Calculated properties

Li2TaNbO6 (space group Pmm2) / PBE0@PBE / calculated smallest direct gap: 4.649 eV
KBiTi2O6 (space group I-42m) / SevenNet-0 (machine-learned potential) / energy of formation: -2.4 eV per atom
Sb2Se2Te (space group R-3m), +1% (0001) biaxial strain / PET-OMAD-S+D3(BJ) (machine-learned potential) (remark: without LO-TO splitting) / top optical phonon: 182 cm⁻¹
TiPtPd2Ge2 (space group P2/m), on the lattice of ZrPtPd2Ge2 / GGA-PBE / density of states within about 0.4 eV of the Fermi level: 0.709 states/eV per atom
MnPtNi6 (space group Fm-3m), +0.75% [001] uniaxial strain / GGA-PBEsol / volume: 11 Å³ per atom
ordered Ga0.5Al0.5N (space group P4/mmm) / HSEsol / calculated band gap: 2.4 eV
B2NAs (space group P-6m2) / DFT-LDA / energy of formation: 0.6 eV per atom
Au2InSnSb2 (space group R3m), +1.5% [0001] uniaxial strain, lateral dimensions fixed / PBE+D3(BJ) / density of states within about 0.2 eV of the Fermi level: 0.453 states/eV per atom